Simulation summary

MACE-MPA-0 (machine-learned potential) gives the platinum nickel silicide PtNiSi (space group F-43m) (remark: doubtful: the cell is unstable against strain in DFT) an elastic tensor component C11 of 135.6 GPa, an elastic tensor component C12 of 159.6 GPa and an elastic tensor component C44 of -65.74 GPa.
MACE-MPA-0 (machine-learned potential) predicts that intermetallic Ti3Pd (space group Pm-3m) has an elastic tensor component C11 of 103.4 GPa, an elastic tensor component C12 of 128.8 GPa and an elastic tensor component C44 of 28.26 GPa.
MACE-MPA-0 (machine-learned potential) gives KCu3MnS4 (space group P-43m) an elastic tensor component C11 of 53.01 GPa, an elastic tensor component C12 of 35.70 GPa and an elastic tensor component C44 of -24.26 GPa.
PBEsol gives intermetallic CoPt (space group Pm-3m) (remark: doubtful: the cell is unstable against strain in DFT) an elastic tensor component C11 of 128.2 GPa, an elastic tensor component C12 of 297.4 GPa and an elastic tensor component C44 of 142.3 GPa.
SevenNet-0 (machine-learned potential) predicts that ordered Li0.5Na0.5O (space group P4/mmm) (remark: doubtful: the cell is unstable against strain in DFT) has an elastic tensor component C11 of 61.46 GPa, an elastic tensor component C12 of 89.89 GPa, an elastic tensor component C13 of 30.44 GPa, an elastic tensor component C33 of 123.1 GPa and an elastic tensor component C44 of -13.20 GPa.
PET-MAD-S 1.6+D3(BJ) (machine-learned potential) gives BaCdF2Cl2 (space group R-3m) an elastic tensor component C11 of -10.42 GPa, an elastic tensor component C12 of 73.82 GPa, an elastic tensor component C13 of 32.19 GPa, an elastic tensor component C33 of 53.36 GPa and an elastic tensor component C44 of -16.59 GPa.
PBE predicts that Nb (space group Fm-3m) (remark: doubtful: the cell is unstable against strain in DFT) has an elastic tensor component C11 of -20.38 GPa, an elastic tensor component C12 of 257.1 GPa and an elastic tensor component C44 of -57.64 GPa.
EAM (force field) gives intermetallic Pt3CuAl4 (space group R3) an elastic tensor component C11 of 142.8 GPa, an elastic tensor component C12 of 146.3 GPa, an elastic tensor component C13 of 115.3 GPa, an elastic tensor component C33 of 157.7 GPa and an elastic tensor component C44 of -2.14 GPa.